| compound | space group | functional | magnetic moment per atom [μB per atom] |
|---|---|---|---|
| Hf2Zr2VMoNi2 | I4mm | r²SCAN+rVV10 | 0.34 |